AgGaSSe [R3m] by PBE+D3(BJ) → average DOS within approximately ±0.2 eV of the Fermi level 0.824 states/eV per atom, average electron speed at the Fermi level 3.547 10⁵ m/s
PtPdSn₈ [C222] by SCAN → average DOS within approximately ±0.2 eV of the Fermi level 0.328 states/eV per atom
AuAg₃ [Pmmn], uniaxially strained by +1.2% along [010] by GGA-PBE → average DOS within approximately ±0.2 eV of the Fermi level 0.238 states/eV per atom
MnP-type NiSi, biaxially strained by +2.4% in the (001) plane, cell otherwise fixed by GGA-PBE → average DOS within approximately ±0.2 eV of the Fermi level 0.258 states/eV per atom
Co₂ZrSi₂ [I4/mmm] by LDA (VWN) → average DOS within approximately ±0.2 eV of the Fermi level 0.549 states/eV per atom
Zr₃ScN [Cmcm] by GGA-PBEsol → average DOS within approximately ±0.2 eV of the Fermi level 0.652 states/eV per atom
Ni₃AlBi [P-6m2] by LDA → average DOS within approximately ±0.2 eV of the Fermi level 0.627 states/eV per atom
TiNbGe₂ [Cmmm], -0.5% biaxial strain parallel to (001) by GGA-PBE → average DOS within approximately ±0.2 eV of the Fermi level 0.558 states/eV per atom, average electron speed at the Fermi level 4.070 10⁵ m/s, strain-induced change in total energy 0.439 meV per atom, mean in-plane normal stress in the tension-positive convention -0.835 GPa